DFT results

YScCu (I4mm) was studied in DFT-PBEsol, where its lowest zone-centre optic mode frequency (negative when imaginary) equals 112.8 cm-1.

rock-salt CaO (Fm-3m) (uniaxially strained by +3% along [110]) was studied in rigid-ion Morse (force field), where its lowest zone-centre optic mode frequency (negative when imaginary) equals 358.0 cm-1.

NaCl-type InAs (ε_biax = +1% in the (001) plane) was studied in HISS, where its lowest zone-centre optic mode frequency (negative when imaginary) equals 87.44 cm-1.

Within HSE06+D3(BJ), Sn3TeSe8 (R-3m) is found to have a lowest zone-centre optic mode frequency (negative when imaginary) of 53.12 cm-1.

Within DFT-PBEsol, PdCuAl2 (P4/mmm) is found to have a lowest zone-centre optic mode frequency (negative when imaginary) of 63.24 cm-1, a basal-plane resistivity due to electron-phonon scattering at 300 K of 7.383 μΩ-cm, a phonon-induced electrical resistivity in the c direction at 300 K of 7.474 μΩ-cm, an EPC constant λ of 0.327 and an average distance an electron travels between collisions at 300 K of 17.41 nm.

Within DFT-PBEsol, MgZn4Se2Te3 (R3m) (keeping the MgCd4Se2Te3 lattice) is found to have a lowest zone-centre optic mode frequency (negative when imaginary) of 29.20 cm-1.

Within DFT-PBEsol, LiO (P42/mnm) (at 10 GPa) is found to have a lowest zone-centre optic mode frequency (negative when imaginary) of -77.37 cm-1.

Within DFT-HSE06, Zn2HfO4 (C2/m) (ε_biax = +1% in the (010) plane) is found to have a lowest zone-centre optic mode frequency (negative when imaginary) of 87.71 cm-1.